Simulation summary

We ran PET-OMat-S (machine-learned potential) on NbMoN2 (P-3m1) and found that its volume is 11 Å³/atom.
When BN2Sc (#123) is calculated with MS2 (remark: doubtful: it includes the strain energy of another functional's geometry), the formation energy is 0.1 eV/atom.
When Cu5NiSn2 (#6) is calculated with DFT (PBEsol), the volume is 14 Å³/atom.
When Ba5Ge3H (#140) is calculated with PET-OMAD-S (machine-learned potential), the shear modulus (Hill average) is 10.52 GPa, the Young's modulus (Hill average) is 27.59 GPa, the elastic constant C11 is 40.85 GPa, the elastic constant C12 is 15.77 GPa, the elastic constant C13 is 18.55 GPa and the elastic constant C33 is 33.29 GPa.
We ran HSE06@PBE on a two-dimensional (2D) nanosheet of ordered Sb2Se1.5Te1.5 (+1.5% uniaxial strain along a shortest lattice vector) and found that its ionization potential is 5.5 eV.
When langasite-type Ba3Ga3O14Si2Ta is calculated with DFT-LDA, the electron effective mass is 0.58 m_e.
We ran DFT (PBE) on Hf2O8TaY (#82) and found that its electron effective mass is 1.89 m_e.
When O4RuTa (#14) is calculated with DFT (PBE), the formation energy is -1.8 eV/atom.